DFT results

URbF$_{6}$ (R-3, rhombohedral) by PBEsol+SOC → net moment 0.10 μB/atom
Zn$_{5}$Hg$_{3}$S$_{6}$Se$_{2}$ (P3m1, trigonal) by PET-MAD-S 1.6 (machine-learned potential) (remark: without LO-TO splitting) → top optical phonon 330 cm-1